Simulation summary

Compound  Space group  Functional  Remark  Energy of mixing from ZrPb2 and HfPb2 in the Cmcm structure [meV/atom]
Pb8ZrHf3  Cm  vdW-DF-cx  doubtful: it includes the strain energy of another functional's geometry  0.148